First-principles data

Task: estimate the RPBE on rescaled r2SCAN geometries result for (100) cleavage with Cu replacing Ti atoms at the fracture plane in titanium nitride (TiN) (Fm-3m, cubic) (2.79 Cu per nm² or 1 per 4 primitive cells of the plane, neutral cell, cut between atomic planes 2.12 Å apart, with Ti and N outermost on both sides) (remark: not checked against measurements).
Answer: change in work of separation per Cu solute atom vs. the undoped crystal, without surface relaxation -0.53 eV, ideal cleavage strength (rigid separation, estimated at the opening where the r2SCAN stress peaks) 24.2 GPa and estimated change in peak cohesive stress (σ_max − σ_max,pure)/σ_max,pure at the r2SCAN peak-traction opening -10.3 %

Q: What does PBEsol on rescaled r2SCAN geometries give for cleavage through a sheet of Cu on Ni sites in the (110) plane of NiAl (Pm-3m) (2.16 Cu per nm² or 1 per 4 primitive cells of the plane, neutral cell, cut between atomic planes 2.02 Å apart, with Ni and Al outermost on both sides) (remark: not checked against measurements)?
A: The change in work of separation per Cu solute atom vs. the undoped crystal, without surface relaxation is -0.39 eV, the ideal cleavage strength (rigid separation, estimated at the opening where the r2SCAN stress peaks) is 26.0 GPa and the estimated change in peak cohesive stress (σ_max − σ_max,pure)/σ_max,pure at the r2SCAN peak-traction opening is -3.8 %.